Calculated properties

reduced-density amorphous InGaZnO4 (ρ = 5.24 g cm⁻³), Ga atom (bonded to 4 O; 3.68 Å from the defect) at interstitial H (charge -1; as H on metal; nearest metals Zn at 1.6 Å, Zn at 1.8 Å, Zn at 3.3 Å, Ga at 3.4 Å and Ga at 3.7 Å) by LAK on r²SCAN geometries (remark: such values missed their lab check; a learned potential made the glass; usually not the lowest form at this charge) -> ⁷¹Ga QCC (C_Q) -10.4 MHz